Computed values

We ran GLLB-SC on KGaSe2 [No. 122] and found that its computed Eg (direct) is 3.308 eV. When Hf2GeSiTe2 [No. 115] ((001)-plane biaxial strain: +3%, cell clamped out of plane) is calculated with optB88-vdW (remark: doubtful), the density of states N(E) averaged over approximately EF ± 0.2 eV is 0.103 states/eV per atom. We ran HSE06@PBE on a 2D slab of gallium telluride (GaTe) and found that its computed Eg (direct) is 2.336 eV. We ran LDA on cobalt(II) selenide (CoSe) [No. 194] and found that its density of states N(E) averaged over approximately EF ± 0.2 eV is 0.938 states/eV per atom and its mean Fermi velocity ⟨vF⟩ is 3.602 10⁵ m/s.